r2SCAN run on monoclinic SnSi2GeO8 (C2), +3.6% uniaxial deformation along [010] finished: frequency of the lowest Γ-point optical mode (negative values denote imaginary frequencies) = 65.52 cm-1